DFT results

Q: What does r2SCAN with half a core hole give for an O atom (neighbours In at 2.11 Å (which has 5 O), In at 2.14 Å (6 O), In at 2.17 Å (5 O), In at 2.23 Å (5 O)) in low-density amorphous InGaZnO4 (4.75 g/cm³) (quenched structure 3 without defects, reorganized into a lower-energy form, spectrum broadened by 1 eV, energy scale aligned using the measured ZnO peak) (remark: such values missed their lab check; a learned potential made the glass)?
A: The onset of the O K-edge absorption (where the cross-section reaches 0.25 Mb) is 531.39 eV, the centroid of the O K-edge absorption (over 528 to 548 eV) is 538.69 eV, the peak energy of the O K-edge absorption (1st of 2 peaks) is 533.7 eV and the peak energy of the O K-edge absorption (2nd of 2 peaks) is 539.1 eV.